Simulation summary

With DFT (r2SCAN), we obtain for SrMgZnGa2 (space group I-4m2) (at 4 GPa) (remark: without LO-TO splitting) a highest phonon wavenumber at q = 0 (without LO–TO splitting) of 270 cm-1. Calculations on CsAgI2 (space group P4/nmm) with hybrid DFT (HSE06) (remark: without LO-TO splitting) yield a highest phonon wavenumber at q = 0 (without LO–TO splitting) of 126 cm-1. Calculations on Na2YBiO4 (space group P2/m, #10) with r2SCAN+D3(BJ) (remark: without LO-TO splitting) yield a highest phonon wavenumber at q = 0 (without LO–TO splitting) of 486 cm-1. Calculations on Sr3In4O9 (space group R3, #146) with SevenNet-0 (machine-learned potential) (remark: without LO-TO splitting) yield a highest phonon wavenumber at q = 0 (without LO–TO splitting) of 596 cm-1. With SevenNet-0 (machine-learned potential), we obtain for Ti4ZnInN2 (space group P-6m2, #187) (remark: without LO-TO splitting) a highest phonon wavenumber at q = 0 (without LO–TO splitting) of 509 cm-1. With MACE-MPA-0 (machine-learned potential), we obtain for TiNbCN (space group P4mm, #99) (remark: without LO-TO splitting) a highest phonon wavenumber at q = 0 (without LO–TO splitting) of 643 cm-1. With DFT (r2SCAN), we obtain for MgCd2Zn3S6 (space group P3m1, #156) (remark: without LO-TO splitting) a highest phonon wavenumber at q = 0 (without LO–TO splitting) of 393 cm-1. Calculations on Hf2AlN3 (space group Immm, #71) with PET-OMat-S (machine-learned potential) (remark: without LO-TO splitting) yield a highest phonon wavenumber at q = 0 (without LO–TO splitting) of 644 cm-1. Calculations on Fr2ZnF5 (space group P4/mmm, #123) (uniaxial [110] strain of -1%) with DFT (PBEsol) (remark: without LO-TO splitting) yield a highest phonon wavenumber at q = 0 (without LO–TO splitting) of 456 cm-1. Calculations on NiCu3Ag2 (space group P-3m1, #164) with vdW-DF-cx (remark: without LO-TO splitting) yield a highest phonon wavenumber at q = 0 (without LO–TO splitting) of 293 cm-1. Calculations on Sr2AuSb (space group Amm2, #38) with DFT (PBEsol) (remark: without LO-TO splitting) yield a highest phonon wavenumber at q = 0 (without LO–TO splitting) of 138 cm-1. Calculations on NaLi2Zr3Rh3Sn3 (space group Imm2) (at 9 GPa) with hybrid DFT (HSE06) (remark: without LO-TO splitting) yield a highest phonon wavenumber at q = 0 (without LO–TO splitting) of 430 cm-1.